When the (10-10) surface of Sc2S in P63/mmc (11.9 Å film) is calculated with HSE06, the computed energy band gap is 0.00 eV.
When a neutral missing platinum atom in Zr3Pt4Sb4 in I-42m (pure-element reservoirs, 33-atom supercell) is calculated with MACE-MPA-0 (machine-learned potential), the formation enthalpy is 2.38 eV.
When cadmium at the mercury position in AgCuHgSiSe4 in I-4 (1 out of 4) is calculated with PET-OMat-S (machine-learned potential), the energy of substitution is -0.81 eV.
We ran MACE-MPA-0 (machine-learned potential) on MoCr2 in P63/mmc and found that its volume per atom is 13.2 Å^3/atom.
When tellurium at the selenium position (3-fold site) in Sb8Se3 in C2/m (1 out of 9) is calculated with r²SCAN+rVV10, the average DOS within approximately ±0.4 eV of the Fermi level is 0.148 states/eV per atom.
We ran r²SCAN+SOC on a substitutional zirconium dopant (16-fold site) in Ta in P63/mmc (1 out of 36) (remark: doubtful: it includes the strain energy of another functional's geometry) and found that its energy of substitution is 0.10 eV.
We ran HSE06 on a neutral phosphorus-on-copper antisite defect in LaCu4P3 in P4/mmm (calculated in a cell of 32 atoms) and found that its average DOS within approximately ±0.4 eV of the Fermi level is 0.228 states/eV per atom.
We ran MACE-MPA-0 (machine-learned potential) on Ta5Pt in Cmmm and found that its enthalpy of formation is -0.24 eV per atom.
When the (101) face of Pt5PdZn4 in P4/mmm (11.1 Å thin film) is calculated with HSE06, the vacuum work function is 4.43 eV.
When a neutral missing boron atom in AlBNP in R3m (calculated in a cell of 64 atoms) is calculated with TASK (remark: doubtful: the moment doesn't fit the electron count, so bands are partly filled on this k-mesh), the net μ_spin per cell is 0.780 μ_B and the largest local spin magnetic moment μ_spin is 0.108 μ_B.
We ran TM on the (11-20) face of InGa2AlO6 in R-3 (5.2 Å thin film) (remark: doubtful: it includes the strain energy of another functional's geometry) and found that its surface formation energy is 1.40 J m⁻².
When a neutral missing hafnium atom (next to 6 Hf, 2 Ir and 6 Zn) in Hf4IrZn3 in Pmmm (calculated in a cell of 32 atoms) is calculated with GGA-PBEsol, the average DOS within approximately ±0.4 eV of the Fermi level is 0.537 states/eV per atom.
We ran HISS on the (100) face of TaRuRhGa in I-4m2 (6.2 Å thin film) and found that its computed energy band gap is 0.00 eV.
We ran GGA-PBEsol on La4AsN3 in Pm-3m and found that its Debye temperature derived from elastic moduli is 357.6 K.
When BaMoW2Se3 in P21/m is calculated with HSE06, the computed energy band gap is 0.00 eV.
We ran TM on Ti4CrWGa4 in P4/m and found that its enthalpy of formation is -0.36 eV per atom.
When iron at the gallium position (site 3 of 3) in InGa3Al4Se8 in P3m1 (1 out of 9) is calculated with rVV10, the net μ_spin per cell is 3 μ_B and the largest local spin magnetic moment μ_spin is 2.687 μ_B.
We ran GGA-PBEsol on a neutral palladium-on-gallium antisite defect in RhPdGa in I4mm (calculated in a cell of 27 atoms) and found that its average DOS within approximately ±0.4 eV of the Fermi level is 0.785 states/eV per atom.
We ran PBE0@PBE on a sheet of SbInSeTe2 in R3m (1 layer) (remark: doubtful) and found that its E_vac − E_VBM is 5.53 eV.
When Co2NiAu6Ga6 in R3 is calculated with PET-OMat-S (machine-learned potential), the vt (polycrystal) is 1.236 km/s and the Debye temperature derived from elastic moduli is 161.8 K.
We ran HSE06 on Y2CuGeBi in P63/mmc and found that its average DOS within approximately ±0.4 eV of the Fermi level is 0.185 states/eV per atom.
When the (100) face of Fe2Co5Si in Pbam (9.6 Å thin film) is calculated with GGA-PBEsol, the surface formation energy is 2.84 J m⁻².
We ran r²SCAN on fluorite-type CoSi2 in Fm-3m and found that its lattice parameter a is 5.315 Å. Experiment gives it a = 5.37 Å (CaF2 type).
When the (100) face of LaTi2Rh2 in I4/mmm (4.3 Å thin film) is calculated with AM05 (remark: doubtful: it includes the strain energy of another functional's geometry), the surface formation energy is 1.73 J m⁻².
When HgGeSe in P3m1 is calculated with WC, the computed energy band gap is 0.00 eV.
When YScCS in P63mc is calculated with GGA-PBEsol, the C33 is 256.1 GPa, the C44 is 85.31 GPa, the Voigt-Reuss-Hill Poisson ratio ν_VRH is 0.222, the polycrystalline longitudinal sound velocity is 7.254 km/s, the vt (polycrystal) is 4.335 km/s and the Debye temperature derived from elastic moduli is 558.7 K.
When YGe in I41/amd is calculated with MVS, the average DOS within approximately ±0.2 eV of the Fermi level is 0.645 states/eV per atom.
When the (100) face of TiNi8 in I4/mmm (3.7 Å thin film) is calculated with r²SCAN, the mean nearest-neighbor separation is 2.366 Å, the separation of the film's two opposite outermost atomic planes is 2.377 Å and the closest atom–atom distance is 2.242 Å.
We ran HSE06 on the (110) face of PbClBr in Pnma (5.9 Å thin film) and found that its mean nearest-neighbor separation is 2.772 Å, its separation of the film's two opposite outermost atomic planes is 5.484 Å and its closest atom–atom distance is 2.613 Å.
When a neutral Ga vacancy (10-fold site) in BaCo2Ga9 in P6/mmm (24-atom cell, from the pure elements) is calculated with r²SCAN+SOC, the formation enthalpy is 1.31 eV.
We ran GGA-PBEsol on Zn substituting for Ga in Ni3Ga2Al in P-3m1 (1 in 12) and found that its average DOS within approximately ±0.4 eV of the Fermi level is 0.473 states/eV per atom.
When Ni3Fe in P63/mmc is calculated with GGA-PBEsol, the enthalpy of formation is -0.07 eV per atom.